Computed values

We ran DFT (r2SCAN) on the (150) surface of Y2Zn5Si (space group Cmcm) and found that its surface energy is 1.4 J/m2.